Calculated properties

According to HSE, nitrogen vacancy near the Si4O5N2/Si(001) interface (3.0 Å into the amorphous Si4O5N2 from interface 2, at a site bonded to 3 Si) (remark: one site in one model; shallow levels aren't counted; the defect moves or rebonds away from this site) has a stable charge with the Fermi level at the VBM of Si of 1 e and a stable charge with the Fermi level at the CBM of Si of -1 e. At the HISS level, N on Si's site near the interface of Al2O3 on Si(001) (3.5 Å into the Si from interface 1, the upper (001) face of Si against Al2O3) (remark: one site in one model; shallow levels aren't counted; includes a wider rearrangement of the stack) shows a stable charge with the Fermi level at the VBM of Si of 1 e and a stable charge with the Fermi level at the CBM of Si of -1 e.